| Crystal | System | Theory | Remark | Result |
|---|---|---|---|---|
| gaseous BF3(OH2) | name: aquatrifluoroboron | G0W0@ωB97X-D3(BJ)//ωB97X-D3(BJ) | not checked against measurements | binding energy of occupied level 8 (counted from the highest, with levels of like energy grouped) 20.3 eV; binding energy of occupied level 9 (counted from the highest, with levels of like energy grouped) 21.5 eV; binding energy of occupied level 10 (counted from the highest, with levels of like energy grouped) 35.0 eV; binding energy of occupied level 11 (counted from the highest, with levels of like energy grouped) 37.1 eV; binding energy of occupied level 12 (counted from the highest, with levels of like energy grouped) 38.3 eV |
| gaseous ZnCl(StBu) | name: (tert-butanethiolato)chlorozinc | G0W0@ωB97X-D3(BJ)//ωB97X-D3(BJ) | not checked against measurements | binding energy of occupied level 8 (counted from the highest, with levels of like energy grouped) 13.6 eV; binding energy of occupied level 9 (counted from the highest, with levels of like energy grouped) 14.3 eV; binding energy of occupied level 10 (counted from the highest, with levels of like energy grouped) 15.6 eV; binding energy of occupied level 11 (counted from the highest, with levels of like energy grouped) 15.7 eV; binding energy of occupied level 12 (counted from the highest, with levels of like energy grouped) 17.6 eV; binding energy of occupied level 13 (counted from the highest, with levels of like energy grouped) 18.0 eV |
| gaseous SiHCl2Br | name: bromodichlorosilane | G0W0@ωB97X-D3(BJ)//ωB97X-D3(BJ) | not checked against measurements | binding energy of occupied level 8 (counted from the highest, with levels of like energy grouped) 24.6 eV; binding energy of occupied level 9 (counted from the highest, with levels of like energy grouped) 25.6 eV; binding energy of occupied level 10 (counted from the highest, with levels of like energy grouped) 26.5 eV |
| gaseous SnI2 | name: tin diiodide | G0W0@ωB97X-D3(BJ)//ωB97X-D3(BJ) | not checked against measurements | binding energy of occupied level 8 (counted from the highest, with levels of like energy grouped) 20.7 eV; binding energy of occupied level 9 (counted from the highest, with levels of like energy grouped) 21.3 eV |
| gaseous ZnCl(OEt) | name: chloro(ethoxo)zinc | G0W0@ωB97X-D3(BJ)//ωB97X-D3(BJ) | not checked against measurements | binding energy of occupied level 8 (counted from the highest, with levels of like energy grouped) 16.3 eV; binding energy of occupied level 9 (counted from the highest, with levels of like energy grouped) 18.2 eV; binding energy of occupied level 10 (counted from the highest, with levels of like energy grouped) 18.2 eV; binding energy of occupied level 11 (counted from the highest, with levels of like energy grouped) 20.7 eV; binding energy of occupied level 12 (counted from the highest, with levels of like energy grouped) 24.3 eV; binding energy of occupied level 13 (counted from the highest, with levels of like energy grouped) 24.7 eV |
| gaseous InH3(py) | name: trihydrido(pyridine)indium | G0W0@ωB97X-D3(BJ)//ωB97X-D3(BJ) | not checked against measurements | binding energy of occupied level 8 (counted from the highest, with levels of like energy grouped) 15.4 eV; binding energy of occupied level 9 (counted from the highest, with levels of like energy grouped) 15.8 eV; binding energy of occupied level 10 (counted from the highest, with levels of like energy grouped) 17.0 eV; binding energy of occupied level 11 (counted from the highest, with levels of like energy grouped) 17.1 eV; binding energy of occupied level 12 (counted from the highest, with levels of like energy grouped) 18.7 eV; binding energy of occupied level 13 (counted from the highest, with levels of like energy grouped) 21.4 eV |
| gaseous SnH2(thf) | name: dihydrido(tetrahydrofuran)tin | G0W0@ωB97X-D3(BJ)//ωB97X-D3(BJ) | not checked against measurements | binding energy of occupied level 8 (counted from the highest, with levels of like energy grouped) 14.8 eV; binding energy of occupied level 9 (counted from the highest, with levels of like energy grouped) 15.4 eV; binding energy of occupied level 10 (counted from the highest, with levels of like energy grouped) 16.4 eV; binding energy of occupied level 11 (counted from the highest, with levels of like energy grouped) 17.7 eV; binding energy of occupied level 12 (counted from the highest, with levels of like energy grouped) 17.9 eV; binding energy of occupied level 13 (counted from the highest, with levels of like energy grouped) 20.4 eV |